Calculated properties

At the HSE06 level, a neutral N-site vacancy (site 1 of 8) in ordered Sc₀.₁₂₅In₀.₁₂₅Al₀.₇₅N in P3m1 (simulation box of 64 atoms) (remark: doubtful) shows a net spin magnetic moment per cell of 1 μB.

According to LDA, an O atom occupying a F lattice site (site 4 of 6) in InCrBF₆ in P1 (dopant: O, 16.7%) has a net spin magnetic moment per cell of 3 μB and a largest local magnetic moment (spin contribution) of 3.169 μB.

According to rev-vdW-DF2+U, a Ni atom occupying a Li lattice site in LiSO₃F (lithium fluorosulfonate) in C2/m (substitution level 1/8) has a net spin magnetic moment per cell of 1 μB and a largest local magnetic moment (spin contribution) of 0.973 μB.

At the HSE06 level, a vanadium atom occupying a Ti lattice site in ScHf₂Zr₄Ti in P4/mmm (substitution level 1/4) (remark: doubtful: the cells may be in different spin or electronic states, so their differences needn't come from the stated change) shows a net spin magnetic moment per cell of 0.096 μB.

According to optB86b-vdW+U, a Zr atom occupying a La lattice site in La₂FeSnO₆ in R3̄ (substitution level 1/6) (remark: not the ground state) has a net spin magnetic moment per cell of 13 μB and a largest local magnetic moment (spin contribution) of 4.323 μB.

According to SCAN+rVV10, an As atom occupying a Te lattice site (site 6 of 6) in Cd₃HgZn₂Te₆ in P3m1 (dopant: As, 4.17%) (remark: doubtful: the moment doesn't fit the electron count, so bands are partly filled on this k-mesh) has a net spin magnetic moment per cell of 0.557 μB and a largest local magnetic moment (spin contribution) of 0.063 μB.

According to PBEsol, a C atom occupying a N lattice site (site 4 of 4) in ordered In₀.₇₅Al₀.₂₅N in Pc (substitution level 1/16) (remark: doubtful: the moment doesn't fit the electron count, so bands are partly filled on this k-mesh) has a net spin magnetic moment per cell of 0.850 μB and a largest local magnetic moment (spin contribution) of 0.240 μB.

At the WC level, Ru substituting for Ag in delafossite AgInO2 in R-3m (1 in 7) shows a net spin magnetic moment per cell of 3.074 μB and a largest local magnetic moment (spin contribution) of 2.352 μB.

According to LDA, Sn substituting for Al (next to 1 C and 3 N) in Al6C3N2 in R-3m (1 in 24) (remark: doubtful) has a net spin magnetic moment per cell of 0.001 μB and a largest local magnetic moment (spin contribution) of 0.000 μB.

According to rVV10, a Sb atom occupying a Sn lattice site (next to 4 S and 2 Se) in HfSnS₂Se₂ in C2/m (substitution level 1/4) (remark: doubtful: it relaxed to a cell whose proportions differ from the given one's by over 8%) has a net spin magnetic moment per cell of 0.553 μB and a largest local magnetic moment (spin contribution) of 0.068 μB.

At the r2SCAN level, O substituting for N in Ga3AlN3P in R3m (1 in 12) (remark: doubtful) shows a net spin magnetic moment per cell of 0.037 μB and a largest local magnetic moment (spin contribution) of 0.003 μB.

At the MS0 level, a neutral Ni-on-Ag antisite in AgNi2IO6 in R3 (40-atom cell) (remark: doubtful) shows a net spin magnetic moment per cell of 11 μB and a largest local magnetic moment (spin contribution) of 1.638 μB.

According to r2SCAN+D3(BJ), a Pt atom occupying a Ga lattice site in wurtzite gallium(III) nitride in P6₃mc (substitution level 1/18) has a net spin magnetic moment per cell of 3 μB and a largest local magnetic moment (spin contribution) of 1.178 μB.

According to HLE16, Ta substituting for Mo in ZrMo2O8 in C2/m (1 in 8) has a net spin magnetic moment per cell of 0.999 μB and a largest local magnetic moment (spin contribution) of 0.845 μB.

According to r2SCAN+rVV10, a Mn atom occupying a Ge lattice site in thortveitite-type indium germanate (substitution level 1/6) has a net spin magnetic moment per cell of 3 μB and a largest local magnetic moment (spin contribution) of 2.425 μB.

At the r2SCAN+D4 level, a neutral S-site vacancy (site 2 of 4) in AgPS₄ in P1̄ (simulation box of 36 atoms) (remark: doubtful) shows a net spin magnetic moment per cell of 0.000 μB.

According to LDA, a Ge atom occupying a P lattice site in KH₂PO₄ (KDP) in Fdd2 (substitution level 1/4) has a net spin magnetic moment per cell of 1 μB and a largest local magnetic moment (spin contribution) of 0.267 μB.

At the PBEsol level, an As atom occupying a Se lattice site in Mg₂CuGaSe₄ in I4̄2m (substitution level 1/20) (remark: doubtful: the moment doesn't fit the electron count, so bands are partly filled on this k-mesh) shows a net spin magnetic moment per cell of 0.791 μB and a largest local magnetic moment (spin contribution) of 0.155 μB.

According to PBEsol+D3(BJ), a neutral Sb-site vacancy in ordered BiSbSe₁.₅Te₁.₅ in C2/m (simulation box of 30 atoms) (remark: doubtful) has a net spin magnetic moment per cell of 0.005 μB and a largest local magnetic moment (spin contribution) of 0.000 μB.

According to PBEsol, Nb substituting for Ti in K2TiBr4I2 in C2/m (1 in 4) has a net spin magnetic moment per cell of 1 μB and a largest local magnetic moment (spin contribution) of 0.526 μB.

At the PBEsol level, a C atom occupying a N lattice site (site 2 of 7) in Sc₄Al₃N₇ in R3m (dopant: C, 14.3%) (remark: doubtful) shows a net spin magnetic moment per cell of 0.092 μB and a largest local magnetic moment (spin contribution) of 0.059 μB.

At the PBEsol level, a Ru atom occupying a Fe lattice site in Ba₃MgFe₂O₉ in P3̄m1 (substitution level 1/6) shows a net spin magnetic moment per cell of 0.000 μB and a largest local magnetic moment (spin contribution) of 2.122 μB.

According to r2SCAN, a Mn atom occupying a W lattice site in scheelite strontium tungstate (substitution level 1/8) has a net spin magnetic moment per cell of 1 μB and a largest local magnetic moment (spin contribution) of 0.818 μB.

At the WC level, a neutral H interstitial defect in Rb₂ScInCl₆ in R3̄ (simulation box of 30 atoms) shows a net spin magnetic moment per cell of 1 μB and a largest local magnetic moment (spin contribution) of 0.559 μB.